DFT results

tungsten silicide (space group I4/mmm), V_Si–F complex, F next to 1 W and 4 Si, including the vacancy's formation, F taken from HF with release of H2, removed Si referred to the pure element
functional: RPBE on rescaled r²SCAN geometries
remark: not checked against measurements; vacancy energies converge slowly with the cell's size in this crystal
solution energy (without zero-point energy): 3.51 eV
solution energy (with zero-point energy from r2SCAN): 3.45 eV

Rh atom dissolved interstitially in amorphous ZrSiO4, charge +2, Fermi level at mid-gap, mean over cells' lowest sites
functional: PBEsol on r²SCAN geometries
remark: not checked against measurements; a learned potential made the glass
solution energy (against bulk Rh): 2.87 eV
solution energy (against a free Rh atom): -3.80 eV

tungsten mononitride (space group Pm-3m), chlorine interstitial, most stable site, Cl takes a site of N and pushes that atom out, Cl next to 4 W and 8 N, host N displaced off the lattice sites, Cl taken from HCl with release of H2
functional: r²SCAN
remark: not checked against measurements; the lowest interstitial has a host atom off its site, which may take a high barrier to reach; in the undisturbed crystal it would dissolve less, bind to vacancies much more strongly and perhaps move faster
solution energy (without zero-point energy): 3.97 eV
solution energy (with zero-point energy): 3.98 eV

one Ni atom inserted into an a-C:H network containing 36% hydrogen, charge +1, Fermi level at mid-gap, mean over cells' lowest sites
functional: PBEsol on r²SCAN geometries
remark: not checked against measurements; the glass is a bond-switching model
solution energy (against bulk Ni): 2.01 eV
solution energy (against a free Ni atom): -3.45 eV

Re atom dissolved interstitially in amorphous Ta50N32O18, relaxed from the largest voids, mean over sites
functional: PBEsol on r²SCAN geometries
remark: not checked against measurements; a learned potential made the glass; the glass settled further at some sites
solution energy (against bulk Re): 1.57 eV

zirconium boride (space group P6/mmm), substitutional rhodium impurity at the boron site
functional: r²SCAN
remark: not checked against measurements; may not be converged with the cell's size
solution energy (against bulk Rh and bulk B): 4.07 eV

titanium trialuminide (space group I4/mmm), substitutional rhenium impurity at the aluminum site, the lowest of the inequivalent sites
functional: RPBE on r²SCAN geometries
remark: not checked against measurements
solution energy (against bulk Re and bulk Al): 0.90 eV

PtAl2 (space group Fm-3m), Cu on Pt's site
functional: RPBE on r²SCAN geometries
remark: not checked against measurements
solution energy (against bulk Cu and bulk Pt): 2.09 eV

titanium diboride (space group P6/mmm), carbon interstitial, most stable site, C taken from diamond
functional: PBEsol on rescaled r²SCAN geometries
remark: not checked against measurements
solution energy (without zero-point energy): 6.01 eV

RuTi (space group Pm-3m), substitutional gold impurity at the ruthenium site
functional: r²SCAN
remark: not checked against measurements
solution energy (against bulk Au and bulk Ru): 1.76 eV

tantalum mononitride (space group P-62m), V_N–I complex, I next to 5 Ta and 6 N, including the vacancy's formation, I taken from I2 gas, removed N referred to the pure element
functional: r²SCAN
remark: not checked against measurements; the small cell strains the trapped impurity, raising its energy
solution energy (without zero-point energy): 13.00 eV
solution energy (with zero-point energy): 13.04 eV

amorphous SiO2 of ordinary density, built by bond switching, one HCl molecule, at one cell's lowest site, centred 3.1 Å from the nearest atom of the undisturbed glass, closest contact H to O 1.89 Å
functional: r²SCAN+rVV10
remark: not checked against measurements; the glass is a bond-switching model
solution energy (from the free gas, negative if bound): -0.42 eV
zero-point correction to the solution energy: 0.05 eV

zirconium monocarbide (space group Fm-3m), substitutional niobium impurity at the zirconium site, rich limits set by the pure elements or spontaneous vacancies, ignoring other compounds
functional: optB86b-vdW on r²SCAN geometries
remark: not checked against measurements
solution energy (Zr-rich, Nb from bulk Nb): -0.32 eV
solution energy (C-rich, Nb from bulk Nb): -1.51 eV

Nb2N (space group P-31m), Ir on N's site, the lowest of the inequivalent sites
functional: PBEsol on r²SCAN geometries
remark: not checked against measurements
solution energy (against bulk Ir and N2): 7.05 eV

titanium silicocarbide (space group P63/mmc), hydrogen interstitial, most stable site, H taken from H2 gas
functional: PBEsol on rescaled r²SCAN geometries
remark: not checked against measurements
solution energy (without zero-point energy): 0.21 eV
solution energy (with zero-point energy from r2SCAN): 0.21 eV

copper dialuminide (space group I4/mcm), substitutional rhenium impurity at the aluminum site, rich limits set by the pure elements or spontaneous vacancies, ignoring other compounds
functional: PBEsol on r²SCAN geometries
remark: not checked against measurements
solution energy (Cu-rich, Re from bulk Re): 0.91 eV
solution energy (Al-rich, Re from bulk Re): 1.17 eV

niobium mononitride (space group P-6m2), substitutional rhodium impurity at the nitrogen site, rich limits set by the pure elements or spontaneous vacancies, ignoring other compounds
functional: RPBE on r²SCAN geometries
remark: not checked against measurements
solution energy (Nb-rich, Rh from bulk Rh): 5.97 eV
solution energy (N-rich, Rh from bulk Rh): 7.88 eV

titanium disilicide (space group Cmcm), rhenium interstitial
functional: r²SCAN
remark: not checked against measurements
solution energy (against bulk Re): 2.61 eV

Na atom dissolved interstitially in amorphous W36Si14N50, relaxed from the largest voids, mean over sites
functional: RPBE on r²SCAN geometries
remark: not checked against measurements; a learned potential made the glass; the glass settled further at some sites
solution energy (against bulk Na): -0.67 eV

W2N (space group I41/amd), interstitial Fe
functional: PBEsol on r²SCAN geometries
remark: not checked against measurements; the host's order may not be its lowest; a lower, disordered structure isn't counted
solution energy (against bulk Fe): 3.69 eV

titanium monocarbide (space group Fm-3m), iron interstitial
functional: RPBE on r²SCAN geometries
remark: not checked against measurements
solution energy (against bulk Fe): 5.60 eV

zirconium disilicide (space group Cmcm), beryllium interstitial
functional: PBEsol on r²SCAN geometries
remark: not checked against measurements
solution energy (against bulk Be): 0.91 eV

Pd atom dissolved interstitially in amorphous HfO2, charge +1, Fermi level at mid-gap, mean over cells' lowest sites
functional: DD-PBE0 on r²SCAN geometries
remark: not checked against measurements; a learned potential made the glass; the glass settled further in some cells
solution energy (against a free Pd atom): -1.48 eV

AlSc (space group Pm-3m), argon interstitial, most stable site, Ar next to 2 Al and 4 Sc, host Al displaced off the lattice sites, Ar taken from Ar gas
functional: PBEsol on rescaled r²SCAN geometries
remark: not checked against measurements
solution energy (without zero-point energy): 7.01 eV
solution energy (with zero-point energy from r2SCAN): 7.06 eV